First-principles data

PBEsol on HSE06 geometries run on GaN, Fe substitutional on Ga complexed with a Sc substitutional on Ga, charge +1, spin 2, about C1 symmetry, nucleus: Ga with 4 N at 1.93 to 1.99 Å, 3.19 Å from the atom with the most spin finished: quadrupole coupling eQVzz/h of ⁶⁹Ga = 14.4 MHz, net spin on the atom (in its Voronoi cell) = 0.015 electrons